Computed values

At the PBEsol level, the band of the O-H stretch of hydrogen-bonded OH bonded to Si (one mode per cell) at the reacting site before the step O-HfCl3* + iPrOH → O-HfCl2(OiPr)* + HCl (earlier: HfCl4 binds at O-H and loses Cl as HCl) on α-cristobalite SiO2(101) slab bearing 4.9 single silanols (≡Si-OH) per square nanometer of surface (1.6 nm² cell) (remark: not checked against measurements; rough, from few k-points) shows an IR band intensity per simulation cell (sum over both field directions parallel to the surface) of 770 km/mol.

At the r2SCAN+rVV10 level, the band of the twist of NH2 bonded to two Rh (2 modes per cell) at the reacting site after the step N2H4 → NH2* + NH2* (N2H4 dissociates at its N-N bond) on clean Rh(111) surface (1.0 nm² cell) (remark: not checked against measurements; the product may have lower forms) shows a surface-normal component of the infrared intensity per cell of 0.0 km/mol.

According to PBEsol, the band of the symmetric Mo-O stretch of OH bonded to three Mo (one mode per cell) at the reacting site after the step H2O → OH* + H* (H2O dissociates at a bond to H) on O-covered Mo(110) (2×1, 0.5 ML, threefold hollows) (1.1 nm² cell) (remark: not checked against measurements; the product may have lower forms) has a surface-normal component of the infrared intensity per cell of 2.1 km/mol.

At the r2SCAN+rVV10 level, the band of the symmetric As-H stretch of AsH2 bonded to Ge (one mode per cell) at the reacting site after the step AsH3(g) + H* → AsH2* + H2(g) (at a surface Ge atom) on Ge(111) covered with adsorbed H (1.2 nm² cell) (remark: not checked against measurements; the product may have lower forms) shows a surface-normal component of the infrared intensity per cell of 2.2 km/mol.

At the r2SCAN+rVV10 level, the band of the O-H stretch of weakly hydrogen-bonded OH bonded to Si (one mode per cell) at the reacting site after the step O-H* + HfCl4 → O-HfCl3* + HCl on fully OH-passivated Si(111) (one group on each first-layer atom) (1.2 nm² cell) (remark: not checked against measurements; an idealized termination; the product may have lower forms) shows a surface-normal component of the infrared intensity per cell of 130 km/mol.

According to r2SCAN+rVV10, the band of the rock of CH3 bonded to C (mixed with the rock of CH2 bonded to C and N; the higher in wavenumber of 2 such; one mode per cell) at the reacting site before the step O-SiH2(NEt2)* + H2O → O-SiH2(OH)* + HNEt2 (earlier: SiH2(NEt2)2 binds at O-H and loses NEt2 as HNEt2) on a-InGaZnO4 surface at a coverage of 6.9 OH/nm² (1.2 nm² cell) (remark: not checked against measurements; one small patch, and a learned potential made the glass) has a surface-normal component of the infrared intensity per cell of 3.9 km/mol.

According to rev-vdW-DF2, the band of the Hf-F stretch of F bonded to Hf and W (mixed with the antisymmetric W-F stretch of F bonded to Hf and W; skeletal bend at W bonded to five F and two O; the lower in wavenumber of 2 such; one mode per cell) at the reacting site after the step O-H* + WF6 → O-WF5* + HF on (-111) facet of monoclinic HfO2 hydroxylated to 2.3 terminal and 2.3 bridging OH sites per nm² (1.3 nm² cell) (remark: not checked against measurements; other bonds also changed, which the equation doesn't show; the product may have lower forms) has a surface-normal component of the infrared intensity per cell of 0.4 km/mol.

At the rev-vdW-DF2 level, the band of the Si-H stretch of SiH bonded to Ge and two Si (one mode per cell) at the reacting site before the step H* + H* → H2(g) (at the two atoms of one dimer (Si-H and Si-H)) on otherwise clean Si0.75Ge0.25(001)-2×1 (2.4 nm² cell) (remark: not checked against measurements) shows a surface-normal component of the infrared intensity per cell of 7.5 km/mol.